Calculated properties

MACE-MPA-0 (machine-learned potential) predicts that a neutral Cd monovacancy (next to 1 S and 3 Te) in ordered Cd0.8Zn0.2S0.4Te0.6 in Cm, no. 8 (30-atom supercell, elemental reference states) has a defect formation energy of 1.83 eV.

revPBE+D3(BJ) gives In2Ga2Al2SbAs5 in C2 (remark: doubtful: it includes the strain energy of another functional's geometry) a ΔH_mix relative to InGaAlSb3 (Imm2) and InGaAlAs3 (Imm2) of 13.73 meV atom⁻¹.

GGA-PBEsol gives the (100) surface plane of ordered Ge0.5Si0.5O2 in Pmn21, no. 31 (slab thickness = 4.2 Å) a valence band maximum below the vacuum level of 7.27 eV.

LAK predicts that Cd3SSe2 in R3 (remark: doubtful: it includes the strain energy of another functional's geometry) has a ΔHf of -0.85 eV/atom.